ordered GaP₀.₂As₀.₄Sb₀.₄ in #160, external pressure of 3 GPa by GGA-PBE (remark: doubtful) → density of states within about 0.2 eV of the Fermi energy 0.026 states/eV per atom
indium manganese oxide InMnO₃ in #194 by MACE-MPA-0 (machine-learned potential) → atomic volume 12.2 Å³ per atom